First-principles data

r2SCAN+rVV10 gives TcB₆O₁₂ in P1̄, no. 2 (remark: the magnetic order is undecided) a net magnetization of 0.05 μB per atom.
r2SCAN meta-GGA gives rhombohedral calcium lead zirconium oxide (Ca$_2$PbZrO$_6$) in No. 146 a net magnetization of 0.00 μB per atom.
r2SCAN meta-GGA predicts that monoclinic KVO$_2$(SeO$_3$) in No. 4 has a net magnetization of 0.00 μB per atom.
r2SCAN meta-GGA gives cubic titanium iridium platinum germanide (Ti$_{16}$IrPt$_{15}$Ge$_{16}$) in No. 217 a net magnetization of 0.00 μB per atom.
r2SCAN meta-GGA predicts that orthorhombic thallium indium gallium oxide (TlIn$_2$GaO$_5$) in No. 62 has a net magnetization of 0.00 μB per atom.
r2SCANh predicts that triclinic Ga$_{15}$TiSn$_7$IrO$_{40}$ in No. 1 has a net magnetization of 0.00 μB per atom.
r2SCANh predicts that triclinic Bi$_4$Ge$_5$O$_{14}$(BO$_3$)F in No. 1 has a net magnetization of 0.00 μB per atom.
r2SCAN+rVV10 gives trigonal W$_2$As$_3$S$_4$ in No. 149 a net magnetization of 0.00 μB per atom.
r2SCAN+D4 predicts that B4As4S7 in P-1 has a net magnetization of 0.00 μB per atom.
r2SCAN meta-GGA predicts that La3DyNi4 in P3m1 (remark: 4f moments left out) has a net magnetization of 0.01 μB per atom.
r2SCAN+rVV10 gives tetragonal rhodium zinc tin germanide (Rh$_4$Zn$_2$SnGe) in No. 123 a net magnetization of 0.00 μB per atom.
r2SCAN meta-GGA gives tetragonal zirconium nickel phosphide (ZrNi$_2$P$_2$) in No. 139 a net magnetization of 0.00 μB per atom.
r2SCAN+rVV10 gives trigonal bismuth thorium oxide (Bi$_4$ThO$_{12}$) in No. 162 a net magnetization of 0.00 μB per atom.
r2SCAN meta-GGA gives tetragonal Pd-Tl compound PdTl$_2$ in No. 140 a net magnetization of 0.00 μB per atom.
r2SCAN meta-GGA predicts that trigonal gallium titanium oxide (Ga$_2$Ti$_{49}$O$_{25}$) in No. 156 has a net magnetization of 0.00 μB per atom.
r2SCAN meta-GGA predicts that triclinic Na$_6$MgCd$_8$Al$_8$P$_{16}$ in No. 1 has a net magnetization of 0.00 μB per atom.